When the S_Se^× defect (site 1 of 3) in PtSSe [P3m1, No. 156] (36-atom cell, from the pure elements) is calculated with rev-vdW-DF2, the formation energy is -0.2 eV.
We ran DFT-PBEsol on the V_Ca^× defect in Al2CaSi2 [P63/mmc, No. 194] (30-atom cell, from the pure elements) and found that its formation energy is 3.1 eV.
We ran DFT (LDA) on the (10-10) surface of YAlSi [P-62m] (12.1 Å film) and found that its work function is 3.3 eV.
When GaLa2Ni2(010) [C2/c, No. 15] (11.0 Å film) is calculated with EV93, the density of states within about 0.2 eV of the Fermi level is 0.834 states/eV per atom.
We ran DFT-PBEsol on the V_Sb^× defect (next to 6 Sb) in Sb3Sn [Pmm2, No. 25] (32-atom cell, Sn-rich) (remark: doubtful: it relaxed to a cell whose proportions differ from the given one's by over 8%) and found that its formation energy is 1.1 eV.
We ran hybrid DFT (HSE06) on AgCs2F6Rh(110) [Fm-3m, No. 225] (12.4 Å film) and found that its computed band gap is 3.1 eV.
When the Fe_V defect in lacunar spinel GaSe8V4 [F-43m, No. 216] (25% Fe) is calculated with PBEsol+DMFT, the largest lasting moment of a d shell in the paramagnet is 0.891 μB and the largest instantaneous moment of a d shell is 1.978 μB.
When a sheet of ordered W0.2Mo0.8S2 [Cm, No. 8] (1 layer) is calculated with HSE12, the computed band gap is 2.3 eV. When W0.2Mo0.8S2 (alloy) is measured, the optical gap is 1.82 eV (A exciton emission peak, exfoliated monolayer, photoluminescence).
When the Mg_Ti defect in ordered Hf0.75Ti0.25C [C2/m, No. 12] (1 in 6) is calculated with DFT-PBEsol, the density of states within about 0.4 eV of the Fermi level is 0.226 states/eV per atom.
We ran BEEF-vdW on Pb substituting for Sn in Pd9Sn2Bi [P4/mmm] (1 in 4) and found that its density of states within about 0.4 eV of the Fermi level is 0.374 states/eV per atom.
We ran HSE06+D3(BJ) on the Al_Si defect in 1T-SiTe2 (11.1% Al) (remark: doubtful) and found that its density of states within about 0.4 eV of the Fermi level is 0.285 states/eV per atom.
When IrCu [P4/nmm] is calculated with DFT-PBEsol, the elastic constant C13 is 199.7 GPa, the elastic constant C33 is 263.8 GPa, the elastic constant C44 is 150.9 GPa, the Poisson's ratio (Hill average) is 0.295, the longitudinal speed of sound in a polycrystal is 4.926 km/s and the transverse speed of sound in a polycrystal is 2.656 km/s.
We ran DFT (r2SCAN) on Ag2Br4Hg [I-4, No. 82] and found that its electron effective mass is 0.30 electron masses.
We ran DFT (r2SCAN) on PtAgCu3 [I4mm] and found that its density of states within about 0.4 eV of the Fermi level is 0.338 states/eV per atom.
When a neutral As interstitial in In4PAs2Sb [I-4] (32-atom cell) is calculated with DFT (LDA) (remark: doubtful), the net spin moment of the cell is 0.178 μB and the largest spin moment on one atom is 0.081 μB.
When Ga2GeMgN4 [Amm2, No. 38] is calculated with WC, the computed band gap is 0.3 eV.
When CaO8V2Zr(100) [I-4m2, No. 119] (10.5 Å film) is calculated with HISS+SOC, the ionization energy is 9.1 eV.
When Na6AsPS8 [Pm] is calculated with TPSS, the median energy of the optical transitions is 7.143 eV.
When the (100) surface of K2HOBr [P21/m] (19.0 Å film) is calculated with PBE0@PBE, the computed smallest direct gap is 5.705 eV.
When Nb substituting for Ru in FeSi-type RuSi [P213] (1 in 16) is calculated with DFT-PBEsol, the substitution energy is 0.8 eV.
When K2PRb(110) [Fm-3m, No. 225] (11.2 Å film) is calculated with HISS, the electron affinity is 1.7 eV.
When Co2NiRb2S4(110) [Fmmm, No. 69] (9.8 Å film) is calculated with DFT-PBEsol, the work function is 3.5 eV.
We ran DFT (r2SCAN) on Ag2Se3Si(010) [P21/c, No. 14] (3.4 Å film) and found that its electron affinity is 3.5 eV.
We ran r2SCAN+SOC on Al8Ir2Rh [Immm, No. 71] and found that its density of states within about 0.4 eV of the Fermi level is 0.242 states/eV per atom.
When a neutral La vacancy in LaGe5 [Immm] (24-atom cell) is calculated with DFT (r2SCAN), the mean outward shift of the defect site's first shell of neighbours is -0.055 Å and the largest shift of a host atom is 0.288 Å.
We ran DFT-PBEsol on O substituting for Cl in Cs2NaBiCl6 [Fm-3m] (1 in 18) and found that its net spin moment of the cell is 1 μB and its largest spin moment on one atom is 0.283 μB.
When the V_S^× defect in AgAl2LiS4 [I-42m, No. 121] (40-atom cell) is calculated with hybrid DFT (HSE06), the computed widest gap near the Fermi level is 2.689 eV and the computed gap between filled and empty levels is 2.689 eV.
When Ag5Mg4Zr(101) [P4/mmm, No. 123] (12.4 Å film) is calculated with GAM, the computed band gap is 0.0 eV.
When kesterite-type Cu2Se4SnZn is calculated with r2SCANh (remark: doubtful), the computed widest gap near the Fermi level is 0.641 eV. Experimentally, it has a band gap of 1.0 eV (kesterite, approximate value).
We ran TM on Nb5S2 [P-1, No. 2] and found that its density of states within about 0.4 eV of the Fermi level is 0.713 states/eV per atom.
We ran DFT-PBEsol on LiHSe [Ama2] and found that its density is 2.726 g/cm³, its mean distance to the nearest neighbour is 1.853 Å and its mean distance from Li to its 4 nearest neighbours is 2.590 Å.
When Ir4SSb4Te3 [R3, No. 146] is calculated with MACE-MPA-0+D3(BJ) (machine-learned potential), the formation energy is -0.5 eV per atom.